We ran AM05 on Fe3Al (Fm-3m, no. 225) and found that its atomic volume is 11 Å³ per atom. We ran WC on InGaPBi (P3m1, no. 156) and found that its atomic volume is 28 Å³ per atom. When ScNb2Pt6Ni3 (C2/m) is calculated with r²SCAN, the atomic volume is 15 Å³ per atom. When Cu2ZnI4 (P-42m, no. 111) is calculated with HSE06, the atomic volume is 31 Å³ per atom. When MgCdHgTe3 (Cm, no. 8) is calculated with r²SCAN, the atomic volume is 35 Å³ per atom. We ran GGA-PBEsol on Ti3ZrRu4 (Pmmm, no. 47) and found that its atomic volume is 15 Å³ per atom. We ran MACE-MPA-0 (machine-learned potential) on In3AlSb2As2 (R3m, no. 160) (-1.2% biaxial strain in the (0001) plane) and found that its atomic volume is 31 Å³ per atom. When RbLiNa2SeS (Imm2, no. 44) is calculated with MACE-MPA-0 (machine-learned potential), the atomic volume is 27 Å³ per atom.